Simulation summary

## Al5IrNi2Co2 (P2/m)
r²SCAN results
mean distance from the Ir site to its 14 nearest neighbours: 2.700 Å